Calculated properties

transition-state theory on r2SCAN+rVV10 gives the reaction O-H* + GaCl3 → O-GaCl2* + HCl at a full inhibitor layer of (dimethylamino)trimethylsilane (bound by SiMe3(NMe2) + H* → SiC3H9* + C2H7N; 2.8 per nm²), less one molecule per cell, on non-crystalline SiO₂ with 4.1 surface OH groups per square nanometer (1.45 nm² supercell, gas pressure 10 Pa) (remark: not checked against measurements; one patch of a glass that a learned potential made; the slab has a lower form; with estimated vibrations) a log10 of the rate coefficient for desorption of the gaseous product in s⁻¹ at 250 °C of 11.9 and a log10 of the reactive sticking coefficient at 250 °C of -1.7.